First-principles data

DFT-PBEsol predicts that Co5Pd [P-6m2] has a ΔE_f of 0.07 eV atom⁻¹.
DFT-HSE06 predicts that CrIr3 [Pm-3m] (remark: doubtful: it includes the strain energy of another functional's geometry) has a ΔE_f of -0.20 eV atom⁻¹.
PET-OMAD-S+D3(BJ) (machine-learned potential) gives ZnSiAsP [I212121] (1/1 SL) a ΔE_f of -0.20 eV atom⁻¹.
DFT-PBEsol predicts that AlGaTe2 [P4/nmm] (4/4 SL) has a ΔE_f of -0.23 eV atom⁻¹.
DFT-HSE06 predicts that Ca2Eu2As2O [I4/mmm] (1/1 SL) has a ΔE_f of -1.86 eV atom⁻¹.
DFT (LDA) predicts that HgCdSTe [R3m] has a ΔE_f of -0.30 eV atom⁻¹.
AM05 gives SrCaAg2P2 [P-3m1] a ΔE_f of -0.76 eV atom⁻¹.
optB86b-vdW gives Ca6Sn2O [P-3m1] (remark: doubtful: it includes the strain energy of another functional's geometry) a ΔE_f of -1.19 eV atom⁻¹.
AM05 gives α-manganese selenide [Fm-3m] (remark: not the ground state) a ΔE_f of -0.12 eV atom⁻¹. Measurements on MnSe (Fm-3m) find a formation enthalpy of -171.5 kJ/mol (α, 298.15 K).
PET-OMat-S (machine-learned potential) predicts that VCrN [P-31m] (2/2 SL) has a ΔE_f of -0.73 eV atom⁻¹.
DFT-HSE06 gives Y6ZnCdN2 [P4/mmm] (1/1 SL) (remark: doubtful: it includes the strain energy of another functional's geometry) a ΔE_f of -0.79 eV atom⁻¹.
MACE-MPA-0 (machine-learned potential) predicts that Ti2FeIr [Fm-3m] has a ΔE_f of -0.66 eV atom⁻¹.